First-principles data

CaOs2As2 (space group I4/mmm)
functional: PBEsol
volume per atom: 17.9 Å³/atom